Calculations on Al4CoPt3 (#229) with PBEsol+DMFT yield a computed Eg of 0.00 eV.
Calculations on a MoNb6(100) slab (#12) (5.1 Å slab) with r2SCAN yield a D(E) averaged from about 0.2 eV below to about 0.2 eV above EF of 1.266 states/eV per atom.
With HSE06, we obtain for a Zn atom occupying a Ga lattice site in CuGa2LaPt4 (#166) (doped with 25% zinc) a D(E) averaged from about 0.4 eV below to about 0.4 eV above EF of 0.347 states/eV per atom.
With HSE06, we obtain for Ca3LaMg8 (#160) a D(E) averaged from about 0.4 eV below to about 0.4 eV above EF of 0.601 states/eV per atom.
Calculations on a neutral missing S atom (site 4 of 7) in Cd5S7Zn2 (#8) (supercell of 28 atoms) with HSE06 yield a computed width of the largest electronic gap close to EF of 2.301 eV and a computed HOMO-LUMO energy gap ΔEHL of 2.301 eV.
With HSE06, we obtain for Si substituting for C in Sc4CSn2 (I4/mmm) (1 in 5) (remark: doubtful: it includes the strain energy of another functional's geometry) a ΔE_sub of 2.48 eV.
Calculations on neutral Cu at an interstitial site in Ba2GeO6Zr (#225) (supercell of 40 atoms) with r2SCAN yield a largest displacement magnitude among host-lattice atoms of 0.387 Å.
Calculations on Ba6Sr8Ca (R-3) with PET-OMAD-S (machine-learned potential) yield an isotropic shear modulus μ (Hill approximation) of 4.60 GPa, a Young's modulus (Voigt–Reuss–Hill average) of 11.93 GPa, an elastic modulus C11 of 18.28 GPa, an elastic modulus C12 of 5.28 GPa, an elastic modulus C13 of 5.63 GPa and an elastic modulus C33 of 18.68 GPa.